Computed values

compound, space group, case, method, remark, result
"InGaZnO4 (amorphous, quench rate = 3 K/ps)", -, "Ga atom (neighbours O at 1.83, 1.86 and 1.86 Å; H at 1.61 Å; nearest metal Zn at 2.85 Å; 1.61 Å from the defect) at an O vacancy holding one H (charge -1; as H on metal; the missing O was bonded to 1 Ga and 2 Zn; nearest metals Ga at 1.8 Å, Zn at 2.0 Å, Zn at 2.7 Å, Ga at 3.0 Å and Ga at 3.3 Å)", HSE06 ΔSCF on r2SCAN geometries, "not checked against measurements; a learned potential made the glass; metals trap two of the electrons, and in HSE06 such forms are almost never as stable as charge +1; includes a lasting rearrangement of the glass; without the cell's charged background, about 0.2 eV higher per unit of positive charge", Ga 2p XPS binding energy shift vs. the mean over Ga atoms in the defect-free film 0.18 eV
amorphous Ga-Zn-O with Ga:Zn = 5:1, -, "Ga atom (with a share of the trapped electrons; neighbours O at 1.85, 1.97 and 2.01 Å; nearest metal Ga at 2.58 Å; 1.45 Å from the defect) at an O vacancy (charge 0; the missing O was bonded to 3 Ga; nearest metals Ga at 1.4 Å, Ga at 1.5 Å, Ga at 2.1 Å, Ga at 3.2 Å and Ga at 3.3 Å)", LAK ΔSCF on r2SCAN geometries, not checked against measurements; a learned potential made the glass, Ga 2p XPS binding energy shift vs. the mean over Ga atoms in the defect-free film -0.21 eV
Ga2O3 in the amorphous phase, -, "Ga atom (with a share of the trapped electrons; neighbours O at 1.89, 1.94 and 1.95 Å; nearest metal Ga at 2.37 Å; 3.26 Å from the defect) at interstitial H (charge -1; as a hydroxyl; nearest metals Ga at 2.4 Å, Ga at 2.7 Å, Ga at 2.8 Å, Ga at 2.9 Å and Ga at 3.1 Å)", HSE06 ΔSCF on r2SCAN geometries, "not checked against measurements; a learned potential made the glass; metals trap two of the electrons, and in HSE06 such forms are almost never as stable as charge +1; without the cell's charged background, about 0.2 eV higher per unit of positive charge", Ga 2p XPS binding energy shift vs. the mean over Ga atoms in the defect-free film -0.65 eV
amorphous In-Ga-O with In:Ga = 1:2, -, "Ga atom (neighbours O at 1.77, 1.78 and 1.82 Å; nearest metal Ga at 3.20 Å; 2.11 Å from the defect) at an O vacancy (charge +2; the missing O was bonded to 2 In and 1 Ga; nearest metals Ga at 2.1 Å, In at 2.4 Å, In at 2.7 Å, Ga at 3.0 Å and Ga at 3.4 Å)", HSE06 ΔSCF on r2SCAN geometries, "not checked against measurements; a learned potential made the glass; without the cell's charged background, about 0.2 eV higher per unit of positive charge", Ga 2p XPS binding energy shift vs. the mean over Ga atoms in the defect-free film 1.20 eV
amorphous In-Ga-Zn oxide (In:Ga:Zn = 3:2:1), -, "Ga atom (neighbours O at 1.88, 1.89, 1.92 and 2.00 Å; H at 1.70 Å; nearest metal Zn at 3.02 Å; 1.7 Å from the defect) at an O vacancy holding one H (charge -1; as H on metal; the missing O was bonded to 2 In and 2 Ga; nearest metals In at 2.0 Å, In at 2.3 Å, Ga at 2.3 Å, Ga at 2.3 Å and In at 2.9 Å)", HSE06 ΔSCF on r2SCAN geometries, "not checked against measurements; a learned potential made the glass; it may ionize in a larger cell; metals trap two of the electrons, and in HSE06 such forms are almost never as stable as charge +1; without the cell's charged background, about 0.2 eV higher per unit of positive charge", Ga 2p XPS binding energy shift vs. the mean over Ga atoms in the defect-free film 0.37 eV
zinc-blende GaAs, F-43m, "interstitial Li, charge +1, atom: Ga with 4 As at 2.44 to 2.50 Å and 1 Li at 2.89 Å, 2.9 Å from the defect", PBEsol ΔSCF on r2SCAN geometries, "such values missed their lab check, which had only other elements; one k-point can split like atoms by about 0.3 eV", Ga 2p core-level shift (CLS) referenced to the ideal bulk crystal 0.30 eV
wurtzite GaN, P63mc, "vacancy of Ga next to a vacancy of N, charge 0, atom: Ga with 4 N at 1.86 to 2.00 Å, 3.1 Å from the defect", HSE06 ΔSCF on r2SCAN geometries, "such values missed their lab check, which had only other elements", Ga 2p core-level shift (CLS) referenced to the ideal bulk crystal -0.67 eV
amorphous Ga-Zn-O with Ga:Zn = 1:2, -, "Ga atom (with a share of the trapped electrons; neighbours O at 1.86, 1.89 and 1.97 Å; nearest metal Zn at 2.35 Å; 3.22 Å from the defect) at an O vacancy holding one H (charge -1; as H on metal; the missing O was bonded to 2 Ga and 1 Zn; nearest metals Zn at 1.6 Å, Ga at 1.8 Å, Zn at 3.0 Å, Ga at 3.2 Å and Zn at 3.3 Å)", LAK ΔSCF on r2SCAN geometries, "not checked against measurements; a learned potential made the glass; metals trap two of the electrons, and in HSE06 such forms are almost never as stable as charge +1; without the cell's charged background, about 0.2 eV higher per unit of positive charge", Ga 2p XPS binding energy shift vs. the mean over Ga atoms in the defect-free film -0.54 eV
amorphous In-Ga-Zn-O (In:Ga:Zn = 5:1:6), -, "Ga atom (neighbours O at 1.83, 1.84, 1.84 and 1.90 Å; nearest metal In at 3.06 Å), quenched, defect-free, sample ID 3", HSE06 ΔSCF on r2SCAN geometries, not checked against measurements; a learned potential made the glass, Ga 2p XPS binding energy shift vs. the mean over Ga atoms in the defect-free film -0.16 eV
amorphous In-Ga oxide (In:Ga = 1:5), -, metal atom (of those within 4 Å) whose 1s level changes most at interstitial H (charge +1), r2SCAN ΔSCF, "not checked against measurements; a learned potential made the glass; without the cell's charged background, about 0.2 eV higher per unit of positive charge; some sites include a lasting rearrangement of the glass", "average Ga 2p binding energy shift for 7 sites occupied by Ga, with respect to the Ga average in the defect-free film 0.22 eV; Ga 2p XPS binding-energy shift from the element's average in the defect-free film (lowest of 7 sites occupied by Ga) -0.17 eV; highest Ga 2p core-level shift among 7 Ga sites, relative to the mean Ga 2p binding energy of the defect-free film 0.69 eV; mean Ga 2p core-level binding-energy shift over the 4 sites bonded to 4 O (relative to the Ga mean in the defect-free film) 0.19 eV; mean Ga 2p core-level binding-energy shift over the 3 sites bonded to 5 O (relative to the Ga mean in the defect-free film) 0.24 eV"
amorphous In-Ga-Zn oxide (In:Ga:Zn = 1:4:1), -, "Ga atom (with a share of the trapped electrons; neighbours O at 1.86, 1.88 and 1.90 Å; nearest metal Ga at 2.52 Å; 1.61 Å from the defect) at an O vacancy (charge 0; the missing O was bonded to 3 Ga; nearest metals Ga at 1.6 Å, Ga at 1.7 Å, Ga at 2.4 Å, Ga at 2.8 Å and Ga at 3.2 Å)", r2SCAN ΔSCF, not checked against measurements; a learned potential made the glass, Ga 2p XPS binding energy shift vs. the mean over Ga atoms in the defect-free film -0.13 eV
amorphous In-Ga-Zn-O (In:Ga:Zn = 1:3:2), -, "Ga atom (neighbours O at 1.81, 1.82, 1.87 and 1.91 Å; nearest metal Zn at 3.08 Å; 2.39 Å from the defect) at interstitial H (charge +1; as a hydroxyl; nearest metals Ga at 2.4 Å, Zn at 2.5 Å, Ga at 2.9 Å, In at 3.0 Å and In at 3.0 Å)", LAK ΔSCF on r2SCAN geometries, "not checked against measurements; a learned potential made the glass; without the cell's charged background, about 0.2 eV higher per unit of positive charge", Ga 2p XPS binding energy shift vs. the mean over Ga atoms in the defect-free film 0.52 eV